{"compound": "Rb2Au3In", "space_group": "Pmma", "method": "r2SCAN", "spin polarization P of the electric current (P < 0 for minority spin) [%]": 0.00, "minimum plasma frequency over all directions [eV]": 1.99, "ħω_p (largest principal component) [eV]": 2.05, "resistivity × mean free path (ρλ) [10⁻¹⁶ Ω m²]": 84.9, "ρλ along the best axis [10⁻¹⁶ Ω m²]": 75.3, "ρλ figure of merit along the least favorable axis [10⁻¹⁶ Ω m²]": 94.7}
{"compound": "CoIn4", "space_group": "P4/mmm", "method": "r2SCAN+rVV10", "spin polarization P of the electric current (P < 0 for minority spin) [%]": 0.00, "root mean square Fermi velocity [10⁵ m/s]": 6.21, "minimum plasma frequency over all directions [eV]": 3.92, "resistivity × mean free path (ρλ) [10⁻¹⁶ Ω m²]": 13.2, "ρλ along the best axis [10⁻¹⁶ Ω m²]": 11.1, "ρλ figure of merit along the least favorable axis [10⁻¹⁶ Ω m²]": 21.1}
{"compound": "YHfN2", "space_group": "R-3m", "method": "r2SCAN", "spin polarization P of the electric current (P < 0 for minority spin) [%]": 0.00, "minimum plasma frequency over all directions [eV]": 6.13, "ħω_p (largest principal component) [eV]": 6.84, "resistivity × mean free path (ρλ) [10⁻¹⁶ Ω m²]": 12.1, "ρλ along the best axis [10⁻¹⁶ Ω m²]": 10.7, "ρλ figure of merit along the least favorable axis [10⁻¹⁶ Ω m²]": 12.9}
{"compound": "D022 TiAl3", "space_group": "I4/mmm", "method": "r2SCAN", "spin polarization P of the electric current (P < 0 for minority spin) [%]": 0.00, "minimum plasma frequency over all directions [eV]": 4.14, "ħω_p (largest principal component) [eV]": 4.54, "resistivity × mean free path (ρλ) [10⁻¹⁶ Ω m²]": 14.4, "ρλ along the best axis [10⁻¹⁶ Ω m²]": 14.1, "ρλ figure of merit along the least favorable axis [10⁻¹⁶ Ω m²]": 14.9}
{"compound": "Y6MgNi2", "space_group": "Immm", "method": "r2SCAN", "spin polarization P of the electric current (P < 0 for minority spin) [%]": 0.00, "minimum plasma frequency over all directions [eV]": 1.53, "ħω_p (largest principal component) [eV]": 1.66, "resistivity × mean free path (ρλ) [10⁻¹⁶ Ω m²]": 32.0, "ρλ along the best axis [10⁻¹⁶ Ω m²]": 30.1, "ρλ figure of merit along the least favorable axis [10⁻¹⁶ Ω m²]": 34.1}
{"compound": "Y2Rh3In", "space_group": "P-3m1", "method": "r2SCAN", "spin polarization P of the electric current (P < 0 for minority spin) [%]": 0.00, "minimum plasma frequency over all directions [eV]": 2.86, "ħω_p (largest principal component) [eV]": 2.98, "resistivity × mean free path (ρλ) [10⁻¹⁶ Ω m²]": 27.5, "ρλ along the best axis [10⁻¹⁶ Ω m²]": 26.7, "ρλ figure of merit along the least favorable axis [10⁻¹⁶ Ω m²]": 29.2}
{"compound": "MgNiCu", "space_group": "Cmcm", "method": "r2SCAN", "spin polarization P of the electric current (P < 0 for minority spin) [%]": 0.00, "minimum plasma frequency over all directions [eV]": 4.97, "ħω_p (largest principal component) [eV]": 5.98, "resistivity × mean free path (ρλ) [10⁻¹⁶ Ω m²]": 10.9, "ρλ along the best axis [10⁻¹⁶ Ω m²]": 8.8, "ρλ figure of merit along the least favorable axis [10⁻¹⁶ Ω m²]": 14.5}
{"compound": "LiPtPb4", "space_group": "I4/mcm", "method": "r2SCAN", "spin polarization P of the electric current (P < 0 for minority spin) [%]": 0.00, "minimum plasma frequency over all directions [eV]": 3.84, "ħω_p (largest principal component) [eV]": 5.98, "resistivity × mean free path (ρλ) [10⁻¹⁶ Ω m²]": 18.3, "ρλ along the best axis [10⁻¹⁶ Ω m²]": 11.8, "ρλ figure of merit along the least favorable axis [10⁻¹⁶ Ω m²]": 25.0}